Sb_2 cluster on the hydroxylated (-111) surface of monoclinic HfO2 with 2.3 nm⁻² terminal OH and 2.3 nm⁻² bridging OH, lowest flat-lying form
functional: r2SCAN+rVV10
minimum intra-cluster Sb-Sb bond length: 2.65 Å
minimum distance to surface O atoms: 2.24 Å
sum of the Bader charges of the cluster atoms: 0.14 e
net spin magnetisation of the cluster by Hirshfeld partitioning: 0.0 μ_B
adhesion energy from a single-point free-cluster reference at the supported geometry (positive if bound): 1.32 eV

Sb_3 cluster on the clean InP(110) surface, lowest heaped or upright form
functional: r2SCAN+rVV10
minimum intra-cluster Sb-Sb bond length: 2.68 Å
minimum distance to surface P atoms: 2.48 Å
sum of the Bader charges of the cluster atoms: 0.06 e
net spin magnetisation of the cluster by Hirshfeld partitioning: 0.5 μ_B
adhesion energy from a single-point free-cluster reference at the supported geometry (positive if bound): 3.14 eV